Relaxed structures from a DFT study of an ordered monolayer of the alkyne C10H18 (R-C≡CH → RCC* + ½ H2, R = octyl) on bare NiAl(110)

They can include metastable forms, forms that only their symmetry keeps from distorting, and reference structures, such as a clean host or a free molecule. Many lattices were held, and may come from another functional. Learned potentials proposed many of the starting structures, and made any amorphous part.

A slab (8 Al, 10 C, 17 H and 8 Ni atoms), relaxed in rev-vdW-DF2 with the first 8 atoms held:
43
Lattice="5.7149 0 0 0 4.0411 0 0 0 36" pbc="T T F"
Al 1.429 0 1
Al 4.286 0 1
Ni 0 2.021 1
Ni 2.857 2.021 1
Ni 0 0 3.021
Ni 2.857 0 3.021
Al 1.429 2.021 3.021
Al 4.286 2.021 3.021
Al 1.441 0.034 5.05
Al 4.281 0.024 5.042
Ni 0.029 2.045 5.083
Ni 2.824 2.061 5.103
Al 4.29 1.994 7.106
Al 1.425 2.066 7.144
Ni 2.977 3.997 7.115
Ni 5.663 3.999 7.063
C 1.252 0.251 8.319
C 2.299 0.837 8.86
H 4.406 2.579 9.817
C 2.686 1.313 10.224
H 4.825 0.919 10.276
C 4.126 1.748 10.495
H 2.012 2.155 10.476
H 2.422 0.502 10.933
H 0.308 3.429 11.714
C 4.254 2.203 11.951
H 3.554 3.043 12.127
H 0.637 1.775 12.255
C 5.656 2.625 12.384
H 3.906 1.387 12.616
H 1.771 0.279 13.671
C 5.704 3.101 13.836
H 5.011 3.954 13.966
H 2.081 2.658 14.182
C 1.383 3.506 14.316
H 5.315 2.298 14.492
H 3.2 1.162 15.594
C 1.414 3.966 15.775
H 0.699 0.757 15.906
C 2.804 0.36 16.239
H 3.519 3.563 16.198
H 1.046 3.148 16.422
H 2.789 0.739 17.273

A slab (8 Al, 10 C, 17 H and 8 Ni atoms), relaxed in rev-vdW-DF2 with the first 8 atoms held:
43
Lattice="5.7149 0 0 0 4.0411 0 0 0 36" pbc="T T F"
Al 1.429 0 1
Al 4.286 0 1
Ni 0 2.021 1
Ni 2.857 2.021 1
Ni 0 0 3.021
Ni 2.857 0 3.021
Al 1.429 2.021 3.021
Al 4.286 2.021 3.021
Al 4.288 4.022 5.047
Ni 0.034 1.987 5.103
Ni 2.831 2 5.083
Al 1.423 4.012 5.052
Ni 2.902 0.038 7.095
Ni 5.621 0.05 7.089
Al 1.44 1.985 7.149
Al 4.282 2.044 7.101
C 1.621 3.754 8.376
C 0.523 3.239 8.867
H 4.74 2.099 9.864
C 5.587 2.767 10.117
H 1.335 1.237 10.488
H 5.126 3.644 10.616
H 2.491 3.424 10.999
C 0.833 2.031 11.065
H 0.221 1.528 11.837
C 1.885 2.895 11.759
H 3.367 1.353 12.066
H 1.376 3.673 12.355
C 2.802 2.082 12.676
H 4.415 3.515 12.826
H 2.177 1.481 13.363
C 3.774 2.921 13.505
H 5.213 1.346 13.863
H 3.201 3.655 14.1
C 4.664 2.106 14.446
H 0.568 3.528 14.515
H 4.026 1.545 15.154
C 5.665 2.955 15.23
H 1.478 1.435 15.609
H 5.112 3.705 15.821
C 0.87 2.169 16.163
H 1.563 2.845 16.691
H 0.297 1.618 16.926

A slab (8 Al, 10 C, 17 H and 8 Ni atoms), relaxed in rev-vdW-DF2 with the first 8 atoms held:
43
Lattice="5.7149 0 0 0 4.0411 0 0 0 36" pbc="T T F"
Al 1.429 0 1
Al 4.286 0 1
Ni 0 2.021 1
Ni 2.857 2.021 1
Ni 0 0 3.021
Ni 2.857 0 3.021
Al 1.429 2.021 3.021
Al 4.286 2.021 3.021
Al 4.289 0.031 5.049
Al 1.43 0.023 5.055
Ni 2.882 2.044 5.08
Ni 5.682 2.054 5.099
Al 1.437 2.016 7.084
Al 4.273 2.048 7.144
Ni 0.073 4.004 7.085
Ni 2.837 4.015 7.111
C 4.094 0.31 8.437
C 5.217 0.767 8.911
H 0.462 2.354 9.919
H 1.323 0.822 9.979
C 0.31 1.263 10.054
H 3.867 2.463 11.144
H 3.284 0.827 11.461
C 5.457 1.001 11.454
H 5.479 3.958 11.664
C 4.06 1.559 11.755
H 0.459 1.46 12.155
H 2.158 3.12 13.057
C 3.942 1.904 13.245
H 4.66 2.716 13.472
H 1.861 1.461 13.6
C 2.551 2.318 13.714
H 4.281 1.036 13.844
H 0.693 3.938 14.988
C 2.513 2.789 15.17
H 3.183 3.662 15.294
H 0.443 2.278 15.534
C 1.108 3.154 15.651
H 2.931 1.996 15.822
C 1.071 3.635 17.101
H 1.733 0.463 17.247
H 0.054 3.933 17.405
H 1.407 2.844 17.791

A slab (8 Al, 10 C, 17 H and 8 Ni atoms), relaxed in rev-vdW-DF2 with the first 8 atoms held:
43
Lattice="-2.8575 4.0411 0 -2.8575 -4.0411 0 0 0 36" pbc="T T F"
Ni -2.857 -2.02 1
Al -4.286 0 1
Al -1.429 0 1
Ni -2.857 2.021 1
Al -1.429 -2.021 3.021
Ni -2.857 0 3.021
Ni 0 0 3.021
Al -1.429 2.021 3.021
Al -1.429 -0.041 5.004
Ni -2.865 -2.069 5.092
Al -4.286 -0.044 5.054
Ni -2.849 1.973 5.09
Ni -2.777 -0.072 7.044
Ni -0.082 -0.074 7.043
Al -4.286 1.86 7.066
Al -4.286 -1.895 7.16
C -1.427 0.667 8.378
C -1.432 -0.648 8.625
H -4.295 1.507 9.698
C -1.413 -1.447 9.911
H -2.139 2.859 10.157
H -2.351 -1.225 10.458
C -3.049 2.9 10.787
H -0.265 -0.107 11.175
H -2.852 0.875 11.49
C -2.927 1.891 11.927
H -3.658 -1.912 12.253
H -3.859 1.894 12.527
C -1.734 2.126 12.851
H -4.663 -0.908 13.307
H -1.546 0.066 13.487
C -1.63 1.069 13.951
H -2.37 -2.744 14.333
H -2.576 1.053 14.528
C -3.316 -2.756 14.909
H -3.4 -1.754 15.373
H -3.149 3.265 15.539
C -0.367 0.224 16.006
H -3.946 0.441 16.396
H -1.309 0.217 16.586
C -4.9 0.445 16.95
H -2.121 -2.623 17.463
H -4.842 -0.339 17.722

A slab (20 Al, 20 C, 34 H and 20 Ni atoms), relaxed in rev-vdW-DF2 with the first 20 atoms held:
94
Lattice="2.8575 8.0821 0 -5.7149 4.0411 0 0 0 36" pbc="T T F"
Ni -2.857 2.021 1
Ni 0 2.021 1
Al -4.286 4.041 1
Al -1.429 4.041 1
Al 1.429 4.041 1
Ni -2.857 6.062 1
Ni 0 6.062 1
Al -1.429 8.082 1
Al 1.429 8.082 1
Ni -2.858 10.103 1
Ni 0 0 3.021
Al -1.429 2.021 3.021
Ni -2.857 4.041 3.021
Ni 0 4.041 3.021
Al -4.286 6.062 3.021
Al -1.429 6.062 3.021
Al 1.429 6.062 3.021
Ni -2.857 8.082 3.021
Ni 0 8.082 3.021
Al -1.429 10.103 3.021
Ni 0.016 2 5.014
Al 1.419 4.05 5.04
Ni -0.018 6.093 5.027
Al 1.44 8.078 5.044
Al -4.268 4.034 5.063
Al -1.431 4.035 5.052
Ni -2.854 6.052 5.116
Al -1.449 8.076 5.055
Ni -2.837 10.088 5.099
Ni -0.02 10.098 5.087
Ni -0.008 4.048 6.997
Al -1.375 2.037 7.102
Al -4.344 6.047 7.109
Al 1.372 6.063 7.136
Ni 2.811 8.046 7.089
Ni -3.045 8.076 7.125
Ni 0.08 8.137 7.06
Al -1.418 10.073 7.142
Ni -2.693 4.118 7.164
Al -1.369 6.105 7.152
C -1.275 8.144 8.329
C -4.443 3.789 8.359
C -3.337 3.582 9.009
C -2.375 8 9.001
H -0.801 2.73 9.786
H -1.895 1.44 10.322
H -3.421 6.787 10.342
C -3.025 7.823 10.309
C -2.763 3.434 10.365
H -3.924 8.468 10.356
C -1.578 2.478 10.535
H -2.43 4.448 10.673
H -0.205 7.345 10.752
H -3.576 3.152 11.063
H -4.808 5.742 11.393
H -1.209 6.103 11.511
C -2.108 8.075 11.513
H -1.777 9.13 11.497
C -0.886 7.159 11.604
C -0.984 2.593 11.938
H -0.623 3.632 12.082
H -0.205 0.584 12.178
C 0.167 1.626 12.211
H 1.794 6.597 12.306
H -2.718 7.954 12.426
H -1.777 2.446 12.698
C -0.144 7.345 12.929
H -2.894 5.228 12.99
H 0.739 5.371 13.017
H 0.185 8.399 13.017
C 1.061 6.426 13.119
C -4.859 5.932 13.551
H -4.561 6.998 13.598
H -3.915 3.99 13.73
C -3.631 5.059 13.8
H -0.852 7.181 13.765
H -2.024 9.937 13.916
H 0.128 1.751 14.375
C 1.734 6.623 14.479
H -0.973 4.601 14.597
H 2.041 7.683 14.582
H -3.08 8.707 14.614
C -2.769 9.763 14.715
C -2.959 5.316 15.15
H -2.67 6.382 15.215
H 0.989 6.446 15.279
H -2.001 3.366 15.355
C -1.731 4.435 15.38
H -3.694 5.154 15.959
C -2.116 9.972 16.08
H -1.238 9.32 16.213
H -1.782 11.015 16.205
H -1.26 4.639 16.354
H -2.824 9.752 16.896

A slab (20 Al, 20 C, 34 H and 20 Ni atoms), relaxed in rev-vdW-DF2 with the first 20 atoms held:
94
Lattice="2.8575 8.0821 0 -5.7149 4.0411 0 0 0 36" pbc="T T F"
Ni -2.857 2.021 1
Ni 0 2.021 1
Al -4.286 4.041 1
Al -1.429 4.041 1
Al 1.429 4.041 1
Ni -2.857 6.062 1
Ni 0 6.062 1
Al -1.429 8.082 1
Al 1.429 8.082 1
Ni -2.858 10.103 1
Ni 0 0 3.021
Al -1.429 2.021 3.021
Ni -2.857 4.041 3.021
Ni 0 4.041 3.021
Al -4.286 6.062 3.021
Al -1.429 6.062 3.021
Al 1.429 6.062 3.021
Ni -2.857 8.082 3.021
Ni 0 8.082 3.021
Al -1.429 10.103 3.021
Al -4.283 4.045 5.035
Al -1.413 4.044 5.049
Ni -2.821 6.039 5.021
Al -4.285 8.065 5.029
Al -1.428 8.089 5
Ni -2.897 10.11 5.048
Ni -2.838 2.024 5.065
Ni -0.038 2.017 5.107
Ni 0.014 6.051 5.133
Al 1.418 8.076 5.102
Ni -2.824 8.076 6.946
Ni -2.902 4.016 7.074
Ni 0.141 4.02 7.065
Ni -5.554 4.134 7.059
Al -4.213 6.094 7.108
Ni -0.232 8.068 7.074
Al -1.487 10.121 7.091
Al -1.475 2.046 7.173
Al -1.479 6.033 7.172
Al 1.455 6.029 7.225
C 1.354 8.382 8.118
C -1.567 4.013 8.376
C 1.95 7.325 8.732
C -0.429 4.047 8.994
H -4.585 6.113 9.782
H -2.173 9.404 9.827
H -1.187 10.875 9.854
H 1.287 4.709 9.994
C 0.403 4.085 10.21
C 2.423 7.195 10.156
C -2.045 10.375 10.348
H 2.6 8.204 10.57
C 0.902 2.699 10.667
H 1.587 6.771 10.75
H -2.755 7.312 10.908
H -0.156 4.57 11.032
H 0.094 2.181 11.215
H -2.85 4.829 11.297
H -2.429 1.879 11.546
C -3.557 6.865 11.528
H -0.427 8.42 11.451
C -1.71 10.128 11.817
C -0.393 9.377 12.01
C -3.059 5.547 12.117
H -1.011 6.194 12.34
H -2.532 9.559 12.293
H -3.746 7.58 12.351
H -1.661 11.093 12.352
H -3.857 5.09 12.734
H -1.157 3.674 12.861
C -1.805 5.744 12.969
H -0.78 0.882 13.245
H 1.236 7.413 13.163
C -0.07 9.11 13.48
C -1.271 4.47 13.624
H 0.802 5.073 13.604
C 1.253 8.38 13.702
H -2.019 6.491 13.758
H -0.891 8.52 13.931
H -0.054 10.069 14.029
H 0.733 2.609 14.273
H -2.016 4.088 14.348
C 0.066 4.687 14.335
H -2.85 10.441 14.893
C 0.615 3.428 15.003
H -4.839 3.907 14.976
H -0.052 5.485 15.09
C 1.568 8.133 15.177
C -2.833 11.424 15.393
H -4.116 7.652 15.466
H 0.736 7.565 15.633
H -1.259 1.019 15.708
H -0.064 3.071 15.794
H -2.631 11.255 16.462

A slab (20 Al, 20 C, 34 H and 20 Ni atoms), relaxed in rev-vdW-DF2 with the first 20 atoms held:
94
Lattice="-8.5724 8.0821 0 -2.8575 -4.0411 0 0 0 36" pbc="T T F"
Ni -2.857 -2.02 1
Al -4.286 0 1
Al -1.429 0 1
Ni -8.572 2.021 1
Ni -5.715 2.021 1
Ni -2.858 2.021 1
Al -10.001 4.041 1
Al -7.144 4.041 1
Al -4.286 4.041 1
Ni -8.572 6.062 1
Al -4.286 -2.021 3.021
Al -1.429 -2.021 3.021
Ni -5.715 0 3.021
Ni -2.857 0 3.021
Ni 0 0 3.021
Al -7.144 2.021 3.021
Al -4.286 2.021 3.021
Ni -8.572 4.041 3.021
Ni -5.715 4.041 3.021
Al -7.144 6.062 3.021
Ni -8.583 1.98 5.033
Al -9.998 4.044 5.049
Al -7.176 4.041 5.026
Ni -2.84 -1.978 5.076
Al -4.269 0.029 5.058
Al -1.398 0.041 5.066
Ni -5.755 2.02 5.091
Ni -2.835 2.054 5.109
Al -4.29 4.029 5.071
Ni -8.566 6.095 5.051
Ni -8.576 4.013 7.001
Ni -5.535 -0.02 7.132
Ni -2.861 0.003 7.119
Al -4.293 2.058 7.109
Ni -5.922 3.931 7.073
Ni -11.25 4.012 7.14
Al -9.95 6.071 7.084
Al -4.232 -2.005 7.161
Al -7.256 1.952 7.159
Al -7.143 6.019 7.171
C -4.47 4.015 8.224
C -1.539 0.246 8.395
C -6.349 0.563 8.874
C -3.278 -3.444 8.968
H -9.32 5.812 9.616
H -3.992 1.787 9.857
H -9.288 4.087 9.968
C -5.99 1.045 10.236
C -2.656 -3.066 10.268
H -4.046 0.096 10.334
C -9.701 5.05 10.325
H -6.413 2.063 10.366
C -4.496 1.083 10.548
H -3.048 -2.071 10.56
H -3.035 -3.774 11.031
H -6.513 0.401 10.972
H -7.272 6.19 11.084
H -7.226 4.471 11.484
H -5.114 -1.739 11.595
C -9.18 5.377 11.722
C -7.654 5.441 11.806
C -4.218 1.498 11.989
H -2.261 0.596 12.051
H -9.605 6.346 12.055
H -4.691 2.48 12.191
C -2.725 1.575 12.288
H -9.555 4.625 12.444
H -4.701 0.782 12.683
H -8.087 2.543 12.663
H -5.209 4.863 13.065
C -7.166 5.779 13.215
H -3.285 -1.284 13.287
C -8.504 1.795 13.366
H -7.598 6.753 13.524
H -3.284 -2.996 13.718
C -2.388 1.955 13.728
H -7.573 5.036 13.928
C -3.739 -2.02 13.98
H -5.705 -1.108 13.97
H -6.097 2.931 14.288
H -2.848 1.225 14.422
H -6.088 1.211 14.733
C -8.065 2.131 14.793
H -1.371 -0.883 14.957
C -6.547 2.186 14.964
H -8.509 3.102 15.086
C -3.359 -1.66 15.416
H -9.962 5.483 15.417
H -8.49 1.383 15.486
C -1.846 -1.617 15.629
H -3.803 -0.681 15.675
H -6.264 2.452 15.995
H -3.813 -2.393 16.107
H -1.586 -1.344 16.664

A slab (20 Al and 20 Ni atoms), relaxed in rev-vdW-DF2 with the first 20 atoms held:
40
Lattice="2.8575 8.0821 0 -5.7149 4.0411 0 0 0 36" pbc="T T F"
Ni -2.857 2.021 1
Ni 0 2.021 1
Al -4.286 4.041 1
Al -1.429 4.041 1
Al 1.429 4.041 1
Ni -2.857 6.062 1
Ni 0 6.062 1
Al -1.429 8.082 1
Al 1.429 8.082 1
Ni -2.858 10.103 1
Ni 0 0 3.021
Al -1.429 2.021 3.021
Ni -2.857 4.041 3.021
Ni 0 4.041 3.021
Al -4.286 6.062 3.021
Al -1.429 6.062 3.021
Al 1.429 6.062 3.021
Ni -2.857 8.082 3.021
Ni 0 8.082 3.021
Al -1.429 10.103 3.021
Ni -2.858 2.021 5.031
Ni 0 2.02 5.031
Ni -2.857 6.061 5.031
Ni 0 6.062 5.031
Ni -2.858 10.104 5.031
Al -4.286 4.041 5.066
Al -1.428 4.041 5.066
Al 1.429 4.041 5.065
Al -1.429 8.083 5.065
Al 1.428 8.083 5.066
Ni -5.714 4.041 6.998
Ni -2.857 4.041 6.999
Ni 0.002 4.041 7
Ni -2.858 8.082 6.998
Ni -0.003 8.083 6.999
Al -1.428 2.021 7.197
Al -4.286 6.061 7.2
Al -1.429 6.061 7.2
Al 1.428 6.062 7.198
Al -1.429 10.103 7.2
